DFT results

According to optB88-vdW//rev-vdW-DF2, the reaction SiCl2N(CH3)2* → N(CH3)2* + SiCl2* on Ni/Si-terminated NiSi(111) (remark: not checked against measurements) has a reaction energy relative to isolated adsorbed species, without coadsorbate interactions of 0.04 eV. At the transition-state theory on rev-vdW-DF2//r2SCAN+rVV10 level, the reaction Ru(EtCp)* + H2 → RuH* + EtCpH on amorphous TiO2 with 4.1 OH per nm², carrying the product of O-H* + Ru(EtCp)2 → O-Ru(EtCp)* + EtCpH (1.46 nm² cell, gas at 10 Pa) (remark: not checked against measurements; a lower path may exist; includes a rearrangement of the surface; one patch of a glass that a learned potential made; the adsorbed molecule has a nearly broken bond; the saddle may be that of another motion; with estimated vibrations) shows a base-10 logarithm of the unimolecular rate constant from the adsorbed state in s⁻¹ at 250 °C of -23.8. At the ωB97M-V//PBE0-D3(BJ) level, the gas-phase reaction SiH3(NCO) → SiH3 + NCO (remark: not checked against measurements) shows a bond dissociation enthalpy (BDE) at 298 K of 485.8 kJ mol⁻¹, a Gibbs free energy of reaction at 298 K and 1 bar of 443 kJ mol⁻¹, a Gibbs free energy of reaction at 500 K and 1 bar of 411 kJ mol⁻¹ and a Gibbs free energy of reaction at 700 K and 1 bar of 379 kJ mol⁻¹. At the r2SCAN-D4//ωB97X-D3(BJ) level, gaseous Co(OAc)⁻ (quartet, rearranged, anion of: (acetato)cobalt) (remark: the doublet is spin-contaminated, so the true gap may differ much) shows an electronic energy difference E(doublet) − E(quartet) of 0.55 eV.